Task: estimate the rev-vdW-DF2 result for cyclo[C(CHC)CHCHCHCH]* → CHCHCHCHCCHC* on Ru(10-11) (remark: this method missed its lab check).
Answer: activation barrier from the adsorbed reactant 0.82 eV

Task: estimate the RPBE//rev-vdW-DF2 result for Co(CH3N(CH3)CH2CHN(CH3)CH3) adsorbed on Si-terminated CoSi2(111) (remark: the same calculation in rev-vdW-DF2 missed its lab check).
Answer: formation energy (against Co(s), CH4(g), NH3(g) and H2(g)) 6.83 eV

Task: estimate the RPBE at r2SCAN's lattice result for the complex formed by a C-on-Si antisite and the H interstitial in 4H-silicon carbide in P63mc, No. 186 (4H polytype, charge -1, Cs symmetry, local vibrational mode: the highest of 3, mainly a stretch of C-H) (remark: rough, as the stretch pulls hard on its neighbours).
Answer: harmonic wavenumber 2444 cm-1

Q: What does r2SCAN+rVV10 give for a free-standing (101) film of 3 cation layers cut from monoclinic (P21/c) ZrO2 (bare) (remark: not checked against measurements; it may have no barrier to the lower form; only metastable; the k-mesh can miss a band edge)?
A: The electron affinity (from the bulk band edge, mean of both faces) is 3.42 eV.